YAuPb (F-43m) / r2SCAN with spin-orbit coupling / r2SCAN average energy separation of spin-split bands at the Fermi level 73 meV
Cs2ThCl6 (Fm-3m) / r2SCAN+rVV10 / ρ_calc 3.94 g/cm3 / E_hull (compound itself excluded from the hull) 17 meV atom⁻¹ / cohesive energy of the solid 4.29 eV/atom
LuYCl₃ (C2/m, no. 12) / r2SCAN meta-GGA / high-frequency dielectric constant ε∞ 6.44
La₂ThO₄I₂ (I4/mmm, no. 139) / r2SCAN+D4 / ΔHf -3.47 eV/atom
Y₂RuRhI (P6₃mc, no. 186) / r2SCAN+rVV10 / V/N 25.8 A^3/atom
PbTe (P-6m2) / r2SCAN+rVV10 / ΔHf -0.44 eV/atom; vs expt.: PbTe (B1, Fm-3m): formation enthalpy = -73.2 kJ/mol (298 K)
ordered Ga₂Ge₀.₅Si₀.₅S (I4̄, no. 82) / r2SCAN meta-GGA / V/N 21.8 A^3/atom
La₄Y₂B₂N₇ (C2/m, no. 12) / r2SCAN+rVV10 / maximum Drude plasma frequency 2.44 eV / ratio of the largest to the intermediate principal plasma frequency 2.0
Ag2MnHfS4 (Pm) / r2SCAN+rVV10 / ΔHf -0.97 eV/atom
ordered Ta₀.₅Nb₀.₅O₂Cl (Pm, no. 6) / a calculation of effective masses (r2SCAN on HSE06+D3's structure, without spin-orbit coupling) / effective hole mass mh* along the direction of largest mass 5.83 m_0 / vertical energy spacing from the valence band edge to the next band below 0.47 eV / smallest splitting between the lowest and next conduction bands near the conduction band minimum 0.49 eV / minimum splitting between the top two valence bands near the VBM 0.02 eV
Mg₂As₂O₇ (C2, no. 5), without spin polarization / r2SCAN meta-GGA / ρ_calc 3.97 g/cm3 / cohesive energy of the solid 4.69 eV/atom; vs expt.: Mg2As2O7 (thortveitite type, C2/m): density = 4.004 g/cm³ (X-ray density)
SrCaInN (P4/nmm) / r2SCAN+rVV10 / ρ_calc 4.60 g/cm3 / E_hull (compound itself excluded from the hull) 203 meV atom⁻¹ / cohesive energy of the solid 3.50 eV/atom / N(EF) 0.35 per eV per atom